First-principles data

Pd5SnPb (P4/mmm), -1% uniaxial strain along [001]
functional: DFT-r2SCAN
density of states within about 0.2 eV of the Fermi level: 0.247 states/eV per atom
energy relative to the unstrained cell: 0.466 meV/atom
uniaxial stress, positive in tension: -0.819 GPa